Calculations on Al5O6(BO3) (Cmc21) with HSE06 yield a net spin moment of 0.0 μ_B/atom.